Calculated properties

diamond cubic silicon, Fe-H pair (Fe(i)–H(i)), charge +2, spin 3/2, about Cs symmetry, nucleus: Si with 4 Si at 2.35 to 2.39 Å and 1 Fe at 2.81 Å, 2.81 Å from the atom with the most spin by r2SCAN on HSE06 geometries -> local spin population from Voronoi analysis -0.011 electrons
monoclinic hafnia, In-vacancy pair (In(Hf)–V(O)), charge +2, spin 1/2, on the O site with 3 Hf at a mean 2.08 Å, about C1 symmetry, nucleus: In with 6 O at 2.09 to 2.22 Å, part of the defect, 2.2 Å from the atom with the most spin by PBEsol on HSE06 geometries -> local spin population from Voronoi analysis -0.003 electrons
beta-silicon nitride, Ge at the N position, charge -2, spin 1/2, on the N site with 3 Si at a mean 1.74 Å, about Cs symmetry, nucleus: Si with 3 N at 1.77 to 1.83 Å and 1 Ge at 2.19 Å, with the most spin by r2SCAN on HSE06 geometries (remark: this charge is never the stable one) -> local spin population from Voronoi analysis 0.315 electrons
4H-silicon carbide, Ti-vacancy pair (Ti(Si)–V(Si)), 4H polytype, charge -2, spin 1, on the hexagonal site of Si and the quasi-cubic site of Si, about Cs symmetry, nucleus: C with 3 Si at 1.84 Å, 3.33 Å from the atom with the most spin by r2SCAN on HSE06 geometries -> local spin population from Voronoi analysis 0.526 electrons